compound & symmetry & case & method & remark & substitution energy [eV] \\
\hline
C$_{2}$Hf$_{3}$Sn & P6$_{3}$/mmc, No. 194 & bismuth-on-tin substitution, 1-in-6 replacement & r2SCAN & - & 0.77 \\
Al$_{3}$La$_{2}$Pt$_{4}$Si & P$\bar{4}$m2, No. 115 & gold-on-platinum substitution (site 1 of 3), 1-in-16 replacement & PET-OMat-S (machine-learned potential) & - & 0.89 \\
AgNbO$_{7}$Se$_{2}$ & Cmcm, No. 63 & aluminum-on-selenium substitution, 1-in-8 replacement & MACE-MPA-0+D3(BJ) (machine-learned potential) & - & -3.48 \\
Ag$_{3}$Au$_{2}$Mg$_{4}$ & P$\bar{3}$m1, No. 164 & mercury-on-silver substitution (14-fold site), 1-in-12 replacement & PBEsol & - & -0.11 \\
CGe$_{3}$Te$_{4}$Y$_{8}$ & R$\bar{3}$m, No. 166 & antimony-on-germanium substitution, 1-in-6 replacement & SCAN+rVV10 & doubtful: it includes the strain energy of another functional's geometry & -0.53 \\
AgBi$_{2}$FS$_{3}$ & P2$_{1}$/m, No. 11 & arsenic-on-sulfur substitution (6-fold site), 1-in-12 replacement & PBEsol & - & 1.34 \\
BiCa$_{2}$O$_{6}$Sc & P2$_{1}$/c, No. 14 & tin-on-bismuth substitution, 1-in-4 replacement & HSE06 & doubtful: it includes the strain energy of another functional's geometry & -0.26 \\
La4CuO7 & C2/m & Ba substituting for La (8-fold site), 1 in 12 & HSE06 & doubtful: the cell isn't fully relaxed & 3.50 \\
Cd$_{5}$S$_{7}$Zn$_{2}$ & P1, No. 1 & mercury-on-cadmium substitution (site 5 of 5), 1-in-10 replacement & HSE06 & doubtful: it includes the strain energy of another functional's geometry & 1.08 \\
MgSc$_{4}$Zr & P4/mmm, No. 123 & lutetium-on-scandium substitution (next to 8 Sc and 4 Zr), 1-in-16 replacement & r2SCAN+SOC & - & 0.07 \\
AsPdRu & F$\bar{4}$3m, No. 216 & phosphorus-on-arsenic substitution, 1-in-16 replacement & r2SCAN+D3(BJ)-ATM & - & -0.83 \\
Hf$_{2}$Mg$_{2}$Pt$_{3}$ & R3m, No. 160 & lead-on-magnesium substitution (13-fold site), 1-in-8 replacement & LDA & doubtful: it includes the strain energy of another functional's geometry & 1.72 \\
W2Mo4C5Si & P3m1 & Ga substituting for Si, 1 in 4 & r2SCAN+SOC & doubtful: it includes the strain energy of another functional's geometry & 0.10 \\
GaNi$_{2}$O$_{4}$ & I4$_{1}$/amd, No. 141 & aluminum-on-gallium substitution, 1-in-4 replacement & HSE06 & doubtful: it includes the strain energy of another functional's geometry & -2.71 \\
ordered Hf$_{0.75}$Ti$_{0.25}$Te$_{2}$ & - & bismuth-on-tellurium substitution (next to 3 Hf) in a sheet, 1-in-24 replacement & LDA & doubtful: it includes the strain energy of another functional's geometry & 1.70 \\
rutile GeO2 & P42/mnm & Na substituting for Ge, 1 in 16 & SevenNet-0 (machine-learned potential) & - & 7.31 \\
C$_{3}$NiZr$_{4}$ & P6$_{3}$/mmc, No. 194 & phosphorus-on-carbon substitution (site 1 of 2), 1-in-18 replacement & PBEsol & - & 0.07 \\
GeNiPd & P4/nmm, No. 129 & magnesium-on-palladium substitution, 1-in-8 replacement & LDA & doubtful: it includes the strain energy of another functional's geometry & 1.15 \\
Bi$_{4}$Ti & C2/c, No. 15 & hafnium-on-titanium substitution, 1-in-6 replacement & PET-OMat-S (machine-learned potential) & - & 0.14 \\
C15 Cr$_{2}$Nb & Fd$\bar{3}$m, No. 227 & iron-on-chromium substitution, 1-in-16 replacement & BLYP & doubtful: it includes the strain energy of another functional's geometry & 0.01 \\
AlMgRhZr & F$\bar{4}$3m, No. 216 & silicon-on-aluminum substitution, 1-in-8 replacement & r2SCAN & - & 0.83 \\
Cd$_{4}$HgS$_{3}$Se$_{2}$ & Cm, No. 8 & zinc-on-cadmium substitution (next to 4 Se), 1-in-12 replacement & PBEsol & - & -0.24 \\
GaGeMn & P4/nmm, No. 129 & mercury-on-gallium substitution, 1-in-8 replacement & PBEsol & - & 0.97 \\
V2GaC & P63/mmc & Nb substituting for Ga, 1 in 8 & vdW-DF & doubtful: it includes the strain energy of another functional's geometry & 0.59 \\